{"compound": "low-density amorphous InGaZnO4 (4.75 g/cm³)", "system": "O atom (neighbours Zn at 2.01 Å (which has 4 O), Ga at 2.02 Å (3 O), In at 2.21 Å (5 O), In at 2.21 Å (4 O); 2.51 Å from the defect) at an O vacancy (charge 0; the missing O was bonded to 2 In and 1 Ga; nearest metals Ga at 1.4 Å, In at 1.7 Å, In at 2.3 Å, Ga at 3.3 Å and Zn at 3.8 Å)", "method": "r²SCAN ΔSCF", "remark": "not checked against measurements; a learned potential made the glass", "O 1s binding energy relative to the average for oxygen in the defect-free film [eV]": -0.03}
{"compound": "α-cristobalite SiO2(101) surface with 2.4 OSi(CH3)3 and 2.4 OH groups per nm²", "system": "O atom (in O4Ru; bonded to Ru, and to C of the surface) of reacted RuO4 (turned into CH3O4Ru (with CH3 from the slab, on Si)), at a coverage of 0.61/nm²", "method": "r²SCAN ΔSCF on r²SCAN+rVV10 geometries", "remark": "not checked against measurements; one of several forms of this termination; other products may be lower; less sure, as electrons probably drifted into a level that the hole pulls down", "ΔEB(O 1s) relative to Ru-bonded O in RuO4 gas [eV]": -1.91, "electronic relaxation part of the oxygen 1s XPS shift, referenced to O attached to Ru in RuO4 vapour [eV]": -0.80}